Calculated properties

- 21R-SiC (R3m), Na substituting for Si (site 6 of 7), 3.57% Na: mTASK net spin magnetization integrated over the cell 1.008 μ_B, largest local spin magnetic moment μ<sub>spin</sub> 0.292 μ_B
- In3Al4N7 (Imm2), neutral N vacancy (next to 3 Al and 1 In), 28-atom cell: r²SCAN mean outward NN displacement Δr around the defect 0.016 Å, maximum atomic displacement in the host lattice 0.245 Å
- skutterudite BaPt<sub>4</sub>Ge<sub>12</sub>: vdW-DF3-opt2 mean density of states in a window of roughly ±0.4 eV centred on E<sub>F</sub> 0.484 states/eV per atom
- YSc<sub>2</sub>AlC (P4/mmm, tetragonal): r²SCAN cell parameter a 4.542 Å, unit cell dimension c 4.837 Å
- Ti<sub>2</sub>V<sub>3</sub>W (R-3m, rhombohedral): HSE12s (remark: doubtful: it relaxed to a cell whose proportions differ from the given one's by over 8%) mean density of states in a window of roughly ±0.4 eV centred on E<sub>F</sub> 1.461 states/eV per atom
- Ba<sub>2</sub>HfZrF<sub>12</sub> (C222, orthorhombic): r²SCAN (remark: doubtful) m<sub>h</sub>* (harmonic average over directions) 1.881 m0
- InGaN2 (Amm2), Zn substituting for In (site 2 of 3), 1 in 8: r²SCAN cell parameter a 3.310 Å, length of lattice vector b 13.38 Å, unit cell dimension c 9.476 Å, avg. dopant–NN distance (4 neighbors) 2.029 Å, relative change in mean atomic volume -1.627 %
- (100) ZrIn<sub>3</sub> surface (I4/mmm, tetragonal), 4.2 Å thin film: MS-B86bl vacuum work function 3.8 eV
- In<sub>7</sub>AlPSb<sub>7</sub> (Pm, monoclinic), Hg<sub>In</sub> defect (site 6 of 7), with 14.3% mercury: GGA-PBEsol cell parameter a 6.636 Å, length of lattice vector b 5.617 Å, unit cell dimension c 10.91 Å, avg. dopant–NN distance (10 neighbors) 3.302 Å, relative change in mean atomic volume -0.530 %
- InAl4P2As3 (Imm2), (100) surface, 4.0 Å film: r²SCAN calculated electronic band gap 2.0 eV
- Pt7ZnSi2 (I4/mmm), neutral Zn-on-Pt antisite (4-fold site), 30-atom cell, from the pure elements: GGA-PBEsol defect formation enthalpy ΔH<sub>f</sub> 1.2 eV
- TaMo<sub>10</sub> (C2/m, monoclinic), neutral Ta<sub>Mo</sub> defect (site 3 of 5), 33-site supercell: r²SCAN mean outward NN displacement Δr around the defect 0.021 Å, maximum atomic displacement in the host lattice 0.025 Å